optB88-vdW//rev-vdW-DF2 predicts that cyclo[C(CH3)N(CH3)SiH2N(CH3)] adsorbed on Ni/Si-terminated NiSi(010) (axes b < a < c) (remark: the same calculation in rev-vdW-DF2 missed its lab check) has a formation energy referenced to gas-phase CH4, NH3, SiH4 and H2 of 1.86 eV.
optB88-vdW//rev-vdW-DF2 predicts that AlH adsorbed on Al-terminated Ni2Al3(10-11) (remark: the same calculation in rev-vdW-DF2 missed its lab check) has a reaction energy for formation from Al(s) and H2(g) of -0.41 eV.
optB88-vdW//rev-vdW-DF2 predicts that SiHCl2 adsorbed on Si-terminated TaSi2(10-12) precovered with 9.2 Cl per nm² (slab area 1.53 × 10⁻¹⁴ cm² per cell) (remark: the same calculation in rev-vdW-DF2 missed its lab check on clean surfaces; the surface itself rearranges; the layer rearranges into a higher form than its reference, and a lower one may exist; an adsorbed state may be short-lived; the layer has a lower arrangement that the search missed; may include a further rebuilding of the surface; the layer is metastable) has a ΔE_f (vs. HCl(g), SiH4(g), H2(g)) of -1.04 eV and a change in adsorption energy relative to the clean surface (positive = weaker binding) of 1.44 eV.
r2SCAN+rVV10//rev-vdW-DF2 predicts that cyclo[CH(SiI)CHCHCHCH] adsorbate on the Si-terminated (110) surface of Mo5Si3 (remark: the same calculation in rev-vdW-DF2 missed its lab check; a bond is so stretched that an adsorbate may be little more than its pieces) has a formation energy referenced to gas-phase HI, SiH4, CH4 and H2 of 3.77 eV.
HISS predicts that interstitial H near the SiO2/GaN(1-100) interface (4.6 Å into the amorphous SiO2 from interface 1, bonded to 1 O at charge +1, bonded to 1 Si at charge -1, Fermi level at the VBM of GaN, against H2 molecules) (remark: one site in one model; not checked against measurements) has an E^f (q = 0) of 2.27 eV.
HISS predicts that interstitial C near the interface of SiO2 on 4H-SiC(1-100) (6.2 Å into the 4H-SiC from interface 2, bonded to 1 C + 2 Si at charge +2, bonded to 4 Si at charge -2, Fermi level at the VBM of 4H-SiC, against graphite) (remark: one site in one model; its depth differs with its charge; not checked against measurements) has an E^f (q = -1) of 9.34 eV.
r2SCAN gives interstitial O near the Al2O3/GaN(0001) interface (3.2 Å into the GaN from interface 1, the Ga face, (0001), of GaN against Al2O3, bonded to 4 Ga at charge +2, bonded to 2 Ga + 1 N at charge 0, Fermi level at the VBM of GaN, against O2 molecules) (remark: one site in one model; not checked against measurements) an E^f (q = 0) of 1.37 eV.
HISS gives a near-interfacial V_Si center in a SiO2-on-Si(111) stack (0.7 Å into the Si from interface 2, at a site bonded to 1 O + 3 Si, Fermi level at the VBM of Si, against Si) (remark: one site in one model; not converged with the cell's size; not checked against measurements) an E^f (q = 0) of 3.89 eV.
HSE06+D3(BJ) predicts that an O vacancy near the interface of amorphous Al2O3 on one-layer WSe2 (depth 2.1 Å in a-Al2O3 from interface 1, 3-fold Al-coordinated site, E_F = E_V(1L-WSe2), O2 molecule as reference) (remark: one site in one model; not checked against measurements) has an E^f (q = +1) of 4.72 eV and an E^f (q = 0) of 5.98 eV.
rev-vdW-DF2 predicts that Hf(CH2)(CH3) adsorbed on the Si-terminated HfSi(210) surface (b < c < a) (remark: this method missed its lab check) has a formation energy (reference species: Hf(s), CH4(g), H2(g)) of 1.05 eV.
HISS predicts that oxygen vacancy near the GeO2/Ge(111) interface (depth 3.0 Å in a-GeO2 from interface 1, site with 2 Ge bonds, Fermi level at the Ge valence-band maximum, referenced to O2 molecules) (remark: one site in one model; not converged with the cell's size; not checked against measurements) has an E^f (q = +2) of 5.04 eV.
r2SCAN predicts that N_O point defect close to the interface of amorphous Al2O3 on amorphous InGaZnO4 (0.6 Å into the amorphous InGaZnO4 from interface 2, at a site bonded to 1 Al + 1 Ga + 1 In, Fermi level at the VBM of amorphous InGaZnO4, against N2 molecules and O2 molecules) (remark: one site in one model; includes a wider rearrangement of the stack; not converged with the cell's size; an unsure charge correction; not checked against measurements) has an E^f (q = +3) of 3.12 eV and an E^f (q = +2) of 3.95 eV.
optB88-vdW//rev-vdW-DF2 gives Zr(CH3)2 on aluminum-terminated D0₂₃-structured ZrAl3(110) (remark: the same calculation in rev-vdW-DF2 missed its lab check) a formation energy (reference species: Zr(s), CH4(g), H2(g)) of 0.24 eV.
rev-vdW-DF2 predicts that SiH2I adsorbed on Co/Si-terminated CoSi(100) precovered with 3.4 CH2CHCH2 per nm² (1.17 nm² cell) (remark: this method missed its lab check on clean surfaces; the layer rearranges into a higher form than its reference, and a lower one may exist) has a ΔE_f (vs. SiH4(g), HI(g), H2(g)) of -2.16 eV and a change in adsorption energy relative to the clean surface (positive = weaker binding) of 0.57 eV.
HSE06 predicts that an O vacancy near the interface in Al2O3/SiO2/Si(001) (1.4 Å into the amorphous SiO2 from interface 4, the lower (001) face of Si against SiO2, at a site bonded to 2 Si, Fermi level at the VBM of Si, against O2 molecules) (remark: one site in one model; includes a wider rearrangement of the stack; not checked against measurements) has an E^f (q = +2) of 6.19 eV.
RPBE//rev-vdW-DF2 predicts that atomic Al adsorbed on Al/Rh-terminated RhAl(110) precovered with 4.9 AlCl per nm² (1.01 nm² cell) (remark: the same calculation in rev-vdW-DF2 missed its lab check on clean surfaces) has an E_form relative to bulk Al of 0.07 eV and a change in adsorption energy relative to the clean surface (positive = weaker binding) of 0.43 eV.
optB88-vdW//rev-vdW-DF2 gives atomic Ru adsorbed on Ru(0001) precovered with 3.9 CO per nm² (slab area 1.02 × 10⁻¹⁴ cm² per cell) (remark: the same calculation in rev-vdW-DF2 missed its lab check on clean surfaces) an E_form relative to bulk Ru of 1.38 eV and a change in adsorption energy relative to the clean surface (positive = weaker binding) of 0.13 eV.
rev-vdW-DF2 predicts that CHCHCH adsorbed on Al/Cu-terminated θ-CuAl2(101) (remark: this method missed its lab check; the surface itself rearranges) has a formation energy referenced to gas-phase CH4 and H2 of 3.67 eV.
HISS gives N_O point defect close to the interface of amorphous HfO2 on amorphous InGaZn4O7 (1.7 Å into the amorphous HfO2 from interface 2, at a site bonded to 3 Hf, Fermi level at the VBM of amorphous InGaZn4O7, against N2 molecules and O2 molecules) (remark: one site in one model; not checked against measurements) an E^f (q = +1) of 2.45 eV and an E^f (q = 0) of 5.41 eV.
HSE06 predicts that an As-vacancy defect near the interface of pseudomorphically strained In0.5Ga0.5P on GaAs(001) (4.9 Å into the GaAs from interface 1, at a site bonded to 4 Ga, Fermi level at the VBM of GaAs, against grey As) (remark: one site in one model; the defect moves or rebonds away from this site; not converged with the cell's size; not checked against measurements) has an E^f (q = -2) of 5.56 eV and an E^f (q = -3) of 6.28 eV.
rev-vdW-DF2 predicts that atomic Si adsorbed on Ru/Si-terminated CsCl-type RuSi(110) precovered with 6.2 C per nm² (slab area 0.97 × 10⁻¹⁴ cm² per cell) (remark: this method missed its lab check on clean surfaces; the surface itself rearranges; may include a further rebuilding of the surface) has a formation energy referenced to gas-phase SiH4 and H2 of 0.13 eV and a change in adsorption energy relative to the clean surface (positive = weaker binding) of 0.22 eV.
HSE06 predicts that an O vacancy holding one H in amorphous In-Ge oxide (In:Ge = 5:1) (site-averaged, Fermi level at the conduction band minimum (n-type limit), ½O2 and ½H2 references) (remark: a learned potential made the glass; not checked against measurements; some of its traps are shallow in r2SCAN, and may ionise in a larger cell) has a defect formation energy E^f[X^q] for q = -1 of 4.49 eV.
RPBE//rev-vdW-DF2 gives CH3C(CH2)(CH3)NH2 on Pt(111) (remark: the same calculation in rev-vdW-DF2 missed its lab check) a ΔE_f (vs. CH4(g), NH3(g), H2(g)) of 3.45 eV.
r2SCAN predicts that interstitial H near the Si(001)/Si2N2O interface (1.0 Å into the Si from interface 1, bonded to 1 Si at charge +1 and to 1 Si at charge -1, E_F at the Si VBM, vs. H2 molecules) (remark: one site in one model; its depth differs with its charge; not checked against measurements) has an E^f (q = -1) of 1.81 eV.
HSE06 (relaxed in HSE06) predicts that an interstitial O2 molecule in a-InGaZnO of composition In:Ga:Zn = 1:1:2 (void-adjacent site where it sits as triplet O2 in charge state 0, neither O bonded to a metal, E_F at the CBM, relative to O2 gas) (remark: a learned potential made the glass; not checked against measurements, and a related check on crystals missed; without dispersion; one site in one model) has a defect formation energy E^f[X^q] for q = 0 of 1.15 eV.
rev-vdW-DF2 gives PF2O on Rh(100) (remark: this method missed its lab check) a formation energy referenced to gas-phase H2O, PH3, HF and H2 of -3.16 eV.
HISS gives interstitial H near the interface of Al2O3 on cation-terminated In0.5Ga0.5As(001) (0.4 Å into the amorphous Al2O3 from interface 1, the upper cation-terminated (001) face of In0.5Ga0.5As against Al2O3, bonded to 1 O at charge +1, bonded to 1 In at charge -1, Fermi level at the VBM of In0.5Ga0.5As, against H2 molecules) (remark: one site in one model; not checked against measurements) an E^f (q = +1) of -0.95 eV.
HISS gives O interstitial in amorphous In-Zn-O (In:Zn = 2:1) (at a site where it rests at charge 0 as a peroxide ion, with O bonded to In at 2.26 Å, In at 2.31 Å, In at 2.34 Å, and O bonded to In at 2.22 Å, In at 2.33 Å, Zn at 2.47 Å, Fermi level at the conduction band minimum, against ½O2) (remark: a learned potential made the glass; not checked against measurements, and a related check on crystals missed; a single hole may be bound too weakly; one site in one model; includes a lasting rearrangement of the glass) a defect formation energy E^f[X^q] for q = -1 of -0.13 eV.
optB88-vdW//rev-vdW-DF2 gives AlH(CH3) on Al/Ni-terminated NiAl(110) with preadsorbed Cp (3.7 nm⁻²) (slab area 1.64 × 10⁻¹⁴ cm² per cell) (remark: the same calculation in rev-vdW-DF2 missed its lab check on clean surfaces) a reaction energy for formation from Al(s) and CH4(g) of -0.09 eV.
HSE06 gives O interstitial in amorphous Ga-Zn-O (Ga:Zn = 1:5) (at a site where it rests at charge 0 as a peroxide ion, with O bonded to Ga at 1.93 Å, Zn at 2.03 Å, Zn at 2.18 Å, and O bonded to Zn at 2.07 Å, Ga at 2.25 Å, Fermi level at the conduction band minimum, against ½O2) (remark: a learned potential made the glass; not checked against measurements, and a related check on crystals missed; one site in one model; includes a lasting rearrangement of the glass) a defect formation energy E^f[X^q] for q = -2 of -1.46 eV.
rev-vdW-DF2 gives Ru(acac)2 adsorbed on Al-terminated RuAl(100) precovered with 13.6 O per nm² (1.61 nm² cell, acac: acetylacetonate) (remark: this method missed its lab check on clean surfaces; the surface itself rearranges; the layer rearranges into a lower form than its reference; an adsorbed state may be short-lived; the layer has a lower arrangement that the search missed; the search may have missed a lower arrangement of the layer; may include a further rebuilding of the surface) a ΔE_f [Ru(s), CH4(g), H2O(g), H2(g) reference] of 10.17 eV.
r2SCAN+rVV10//rev-vdW-DF2 predicts that SiF3 adsorbed on Si-terminated Mo3Si(110) precovered with 14.8 Si per nm² (1.35 nm² cell) (remark: the same calculation in rev-vdW-DF2 missed its lab check on clean surfaces; the surface itself rearranges; the layer has a lower arrangement that the search missed) has a ΔE_f (vs. HF(g), SiH4(g), H2(g)) of -4.69 eV and a change in adsorption energy relative to the clean surface (positive = weaker binding) of 0.13 eV.